Calculated properties

Task: estimate the DFT-HSE06 result for CuZn2AlS4 (I-42m).
Answer: computed direct gap Eg^dir 3.09 eV and computed fundamental gap including spin–orbit effects 3.08 eV